Within HSE06 hybrid DFT, KAu₃S₂ in P3̄m1, No. 164 is found to have a ρ of 6.548 g/cm³, an average nearest-neighbor distance ⟨dNN⟩ of 2.565 angstrom, a unit cell dimension a of 6.182 angstrom, a lattice parameter c of 5.318 angstrom and an average K-site bond length (18 nearest neighbors) of 3.970 angstrom.
Within GGA-PBEsol, Sc₄In₂CN in P3̄m1, No. 164 is found to have a ρ of 5.207 g/cm³, an average nearest-neighbor distance ⟨dNN⟩ of 2.466 angstrom, a unit cell dimension a of 3.274 angstrom, a lattice parameter c of 14.96 angstrom and an average In-site bond length (12 nearest neighbors) of 3.218 angstrom.
Cu₆In₂N in Fm3̄m, No. 225 was studied in r2SCAN meta-GGA, where its ρ equals 8.729 g/cm³, its average nearest-neighbor distance ⟨dNN⟩ equals 2.197 angstrom, its unit cell dimension a equals 7.805 angstrom and its mean first-shell distance ⟨R⟩ for the Cu site equals 2.036 angstrom.
PtSnS₂Se in C2/m, No. 12 was studied in rVV10, where its ρ equals 5.979 g/cm³, its average nearest-neighbor distance ⟨dNN⟩ equals 2.432 angstrom, its unit cell dimension a equals 15.30 angstrom, its b-axis length equals 3.705 angstrom, its lattice parameter c equals 9.588 angstrom and its interaxial angle β in the conventional cell equals 111.0 deg.
Ti₃Ga in Pm3̄n, No. 223 was studied in r2SCAN meta-GGA, where its ρ equals 5.483 g/cm³, its average nearest-neighbor distance ⟨dNN⟩ equals 2.602 angstrom, its unit cell dimension a equals 5.055 angstrom and its average Ti-site bond length (14 nearest neighbors) equals 2.938 angstrom.
BaPdP₂ in Cmcm, No. 63 was studied in GGA-PBEsol, where its ρ equals 6.245 g/cm³, its average nearest-neighbor distance ⟨dNN⟩ equals 2.618 angstrom, its unit cell dimension a equals 4.580 angstrom, its b-axis length equals 16.51 angstrom, its lattice parameter c equals 4.298 angstrom and its mean first-shell distance ⟨R⟩ for the P site equals 2.460 angstrom.
Sr₂Hf₂ZrO₈ in C2/m, No. 12 was studied in HSE06 hybrid DFT, where its ρ equals 6.300 g/cm³, its average nearest-neighbor distance ⟨dNN⟩ equals 2.129 angstrom, its unit cell dimension a equals 11.86 angstrom, its b-axis length equals 6.515 angstrom, its lattice parameter c equals 5.480 angstrom and its interaxial angle β in the conventional cell equals 110.7 deg.
Within GGA-PBEsol, FeMnPt₃Ni₄ in Imm2, No. 44 is found to have a ρ of 13.89 g/cm³, an average nearest-neighbor distance ⟨dNN⟩ of 2.516 angstrom, a unit cell dimension a of 3.654 angstrom, a b-axis length of 7.815 angstrom, a lattice parameter c of 7.794 angstrom and an avg. distance from Pt to its 12 NNs of 2.624 angstrom.
Within r2SCAN+D3(BJ), HfSnTe₄ in P1̄, No. 2 is found to have a ρ of 6.859 g/cm³, an average nearest-neighbor distance ⟨dNN⟩ of 2.895 angstrom and an avg. distance from Te to its 3 NNs of 2.925 angstrom.
Within r2SCAN meta-GGA, B₂Al₅As₄Sb₃ in R3m, No. 160 is found to have a ρ of 4.284 g/cm³, an average nearest-neighbor distance ⟨dNN⟩ of 2.394 angstrom, a unit cell dimension a of 3.988 angstrom, a lattice parameter c of 69.34 angstrom and an average B-site bond length (4 nearest neighbors) of 2.369 angstrom.
TiMo₃ in Fm3̄m, No. 225 was studied in r2SCAN meta-GGA, where its ρ equals 8.959 g/cm³, its average nearest-neighbor distance ⟨dNN⟩ equals 2.724 angstrom, its unit cell dimension a equals 6.290 angstrom and its average Ti-site bond length (8 nearest neighbors) equals 2.724 angstrom.
Within HSE06 hybrid DFT, Hf₂RuTiO₈ in Cmmm, No. 65 is found to have a ρ of 7.677 g/cm³, an average nearest-neighbor distance ⟨dNN⟩ of 1.974 angstrom, a unit cell dimension a of 6.577 angstrom, a b-axis length of 6.656 angstrom, a lattice parameter c of 6.264 angstrom and an average Ru-site bond length (6 nearest neighbors) of 2.004 angstrom.
Cs₃K₂AuSb₂ in R3̄m, No. 166 was studied in r2SCAN meta-GGA, where its ρ equals 4.603 g/cm³, its average nearest-neighbor distance ⟨dNN⟩ equals 3.319 angstrom, its unit cell dimension a equals 6.250 angstrom, its lattice parameter c equals 29.35 angstrom and its average Au-site bond length (2 nearest neighbors) equals 2.676 angstrom.
In4AlGaN6 in Pm was studied in HSE06 hybrid DFT, where its ρ equals 6.416 g/cm³, its average nearest-neighbor distance ⟨dNN⟩ equals 2.014 angstrom, its unit cell dimension a equals 5.891 angstrom, its b-axis length equals 3.382 angstrom, its lattice parameter c equals 8.315 angstrom and its interaxial angle β in the conventional cell equals 90.26 deg.
Within r2SCAN meta-GGA, CdSiS₃ in R3̄, No. 148 is found to have a ρ of 4.130 g/cm³, an average nearest-neighbor distance ⟨dNN⟩ of 2.357 angstrom, a unit cell dimension a of 6.117 angstrom, a lattice parameter c of 17.62 angstrom and an avg. distance from Cd to its 6 NNs of 2.741 angstrom.
rubidium hydrosulfide in R3m, No. 160 (at 3 GPa) was studied in r2SCAN meta-GGA, where its ρ equals 2.961 g/cm³, its average nearest-neighbor distance ⟨dNN⟩ equals 1.890 angstrom and its minimum nearest-neighbour distance for Rb equals 2.988 angstrom.
Within r2SCAN meta-GGA, Hg4MgZnSe4Te2 in C222 is found to have a ρ of 6.849 g/cm³, an average nearest-neighbor distance ⟨dNN⟩ of 2.618 angstrom, a unit cell dimension a of 6.203 angstrom, a b-axis length of 18.43 angstrom, a lattice parameter c of 6.206 angstrom and an avg. distance from Zn to its 4 NNs of 2.485 angstrom.
BaCaZn₂Ga₂ in P3̄m1, No. 164 was studied in r2SCAN meta-GGA, where its ρ equals 5.120 g/cm³, its average nearest-neighbor distance ⟨dNN⟩ equals 2.868 angstrom, its unit cell dimension a equals 4.575 angstrom, its lattice parameter c equals 8.009 angstrom and its average Ca-site bond length (12 nearest neighbors) equals 3.058 angstrom.
Within r2SCAN meta-GGA, Sc₂HfRu₂ in P3̄m1, No. 164 is found to have a ρ of 8.042 g/cm³, an average nearest-neighbor distance ⟨dNN⟩ of 2.741 angstrom, a unit cell dimension a of 4.453 angstrom, a lattice parameter c of 5.658 angstrom and an average Ru-site bond length (11 nearest neighbors) of 2.861 angstrom.
PtCuAl₂ in Fm3̄m, No. 225 was studied in r2SCAN meta-GGA, where its ρ equals 9.489 g/cm³, its average nearest-neighbor distance ⟨dNN⟩ equals 2.609 angstrom, its unit cell dimension a equals 6.026 angstrom and its average Cu-site bond length (8 nearest neighbors) equals 2.609 angstrom.
Within r2SCAN meta-GGA, AgCuCdSnS4 in I-4 is found to have a ρ of 4.836 g/cm³, an average nearest-neighbor distance ⟨dNN⟩ of 2.377 angstrom, a unit cell dimension a of 5.720 angstrom, a lattice parameter c of 11.14 angstrom and an average Sn-site bond length (4 nearest neighbors) of 2.435 angstrom.
Within r2SCAN meta-GGA, RbCsGaF5 in Pmmm is found to have a ρ of 3.961 g/cm³, an average nearest-neighbor distance ⟨dNN⟩ of 2.171 angstrom, a unit cell dimension a of 3.950 angstrom, a b-axis length of 6.155 angstrom, a lattice parameter c of 6.605 angstrom and an average Cs-site bond length (10 nearest neighbors) of 3.141 angstrom.
Within r2SCAN+rVV10, Ni2InF8 in C2/m (remark: not the ground state) is found to have a ρ of 4.847 g/cm³, an average nearest-neighbor distance ⟨dNN⟩ of 1.910 angstrom, a unit cell dimension a of 9.356 angstrom, a b-axis length of 6.824 angstrom, a lattice parameter c of 4.124 angstrom and an interaxial angle β in the conventional cell of 91.14 deg.
CaHg₂ZnS₄ in P3m1, No. 156 was studied in r2SCAN meta-GGA, where its ρ equals 5.165 g/cm³, its average nearest-neighbor distance ⟨dNN⟩ equals 2.497 angstrom, its unit cell dimension a equals 4.145 angstrom, its lattice parameter c equals 13.72 angstrom and its average Ca-site bond length (4 nearest neighbors) equals 2.659 angstrom.
Rh₂In₃ in P3̄m1, No. 164 was studied in r2SCAN meta-GGA, where its ρ equals 9.535 g/cm³, its average nearest-neighbor distance ⟨dNN⟩ equals 2.723 angstrom, its unit cell dimension a equals 4.483 angstrom, its lattice parameter c equals 5.505 angstrom and its average Rh-site bond length (11 nearest neighbors) equals 2.848 angstrom.
Within r2SCAN+rVV10, PbPtS₃Te in P3m1, No. 156 is found to have a ρ of 7.320 g/cm³, an average nearest-neighbor distance ⟨dNN⟩ of 2.662 angstrom, a unit cell dimension a of 3.608 angstrom, a lattice parameter c of 12.60 angstrom and an average Pb-site bond length (3 nearest neighbors) of 2.627 angstrom.
RbKSeS in P3m1, No. 156 was studied in HSE06 hybrid DFT, where its ρ equals 2.758 g/cm³, its average nearest-neighbor distance ⟨dNN⟩ equals 2.812 angstrom, its unit cell dimension a equals 5.212 angstrom, its lattice parameter c equals 6.028 angstrom and its average Rb-site bond length (6 nearest neighbors) equals 3.548 angstrom.
Fe₈Al in I4/mmm, No. 139 was studied in r2SCAN meta-GGA, where its ρ equals 7.318 g/cm³, its average nearest-neighbor distance ⟨dNN⟩ equals 2.468 angstrom, its unit cell dimension a equals 8.527 angstrom, its lattice parameter c equals 2.957 angstrom and its average Al-site bond length (8 nearest neighbors) equals 2.530 angstrom.
ZnCdPb₂P₃As in P1, No. 1 was studied in r2SCAN meta-GGA, where its ρ equals 6.042 g/cm³, its average nearest-neighbor distance ⟨dNN⟩ equals 2.480 angstrom, its unit cell dimension a equals 5.905 angstrom, its b-axis length equals 5.929 angstrom, its lattice parameter c equals 7.276 angstrom and its average Pb-site bond length (4 nearest neighbors) equals 2.650 angstrom.
MgHgS₂ in Pmn2₁, No. 31 was studied in HSE06 hybrid DFT, where its ρ equals 5.308 g/cm³, its average nearest-neighbor distance ⟨dNN⟩ equals 2.397 angstrom, its unit cell dimension a equals 3.810 angstrom, its b-axis length equals 7.795 angstrom, its lattice parameter c equals 6.089 angstrom and its mean first-shell distance ⟨R⟩ for the S site equals 2.630 angstrom.
NiZnSn2O6 in R3 was studied in GGA-PBEsol, where its ρ equals 6.786 g/cm³, its average nearest-neighbor distance ⟨dNN⟩ equals 2.033 angstrom, its unit cell dimension a equals 5.282 angstrom, its lattice parameter c equals 13.90 angstrom and its average Ni-site bond length (6 nearest neighbors) equals 2.079 angstrom.
Within r2SCAN meta-GGA, PbSn₂ZnSeS₃ in Cm, No. 8 is found to have a ρ of 5.425 g/cm³, an average nearest-neighbor distance ⟨dNN⟩ of 2.510 angstrom, a unit cell dimension a of 15.57 angstrom, a b-axis length of 4.042 angstrom, a lattice parameter c of 6.839 angstrom and an interaxial angle β in the conventional cell of 103.0 deg.